First-principles data

## O-deficient site (V_O) with 2 H added, close to the a-SiO2/a-InGaZnO4 interface, a-SiO2 side of interface 1, d = 1.6 Å
HSE06 results
remark: one site in one model; the passivant doesn't stay bonded at the defect; binding against interstitial H probably comes from the glass's unlike sites, not an attraction; includes a wider rearrangement of the stack; its depth differs with its charge; not checked against measurements
H binding energy, positive when bound, referenced to 2 separate H_i 4.1 Å into a-SiO2, EF at mid-gap of a-InGaZnO4: 1.06 eV